Simulation summary

With r²SCAN, we obtain for inverse spinel nickel aluminate [Imma, No. 74] a density ρ of 4.52 g cm⁻³ and an E_coh per atom of 6.00 eV/atom. As measured, NiAl2O4 (spinel, Fd-3m) has a density of 4.51 g/cm³ (X-ray density). Calculations on Lu2Ni3 [Cmce] with r²SCAN yield a density ρ of 10.74 g cm⁻³, a signed distance to the hull of all other phases (positive above) of 23 meV per atom, an E_coh per atom of 4.96 eV/atom and a density of states at the Fermi level of 0.60 per eV per atom. With r²SCAN, we obtain for Cu3Au-type MnNi3 a density ρ of 8.59 g cm⁻³, a signed distance to the hull of all other phases (positive above) of -33 meV per atom, an E_coh per atom of 4.50 eV/atom and a density of states at the Fermi level of 0.44 per eV per atom. Calculations on CaMnTc2O6 [R3, No. 146] with r²SCAN yield a density ρ of 5.64 g cm⁻³, a signed distance to the hull of all other phases (positive above) of 52 meV per atom and an E_coh per atom of 5.55 eV/atom.